Formula, Symmetry, Functional, E_form [eV/atom]
Ti₂V₅W₅Cd₆, Pmma, DFT (r2SCAN), -0.03
KSc₄ZrOsIr₃Au₂, P4mm, DFT-PBEsol, -0.73